crystal; space group; system; theory; result
MgS2Y; #166; -; r²SCAN+rVV10; "minimum plasma frequency over polarization directions 2.92 eV; solar absorptance αs (flat surface) 57 %; localized surface plasmon resonance quality factor −ε1/ε2 at 633 nm 0.00; reflectivity R(λ = 633 nm) 28 %"
Na21Ba5B24; P4/mmm; wavelength: 800, thickness: 10; DFT-r2SCAN; "minimum plasma frequency over polarization directions 0.22 eV; Ep,mid/Ep,max of the three principal plasma energies 1; reflectivity R(λ = 800 nm) 89 %; localized surface plasmon resonance quality factor −ε1/ε2 at 800 nm 5.43; CIE 1976 lightness (L*) 73; CIELAB a* 18"